DFT results

1. AgInSe2 (R-3m): DFT (PBEsol) lattice parameter a 3.940 Å, unit-cell parameter c 19.33 Å; vs lab value: a = 3.947, c = 19.884 Å (α-NaFeO2 type, 300 K, high-pressure phase, metastable at 1 bar)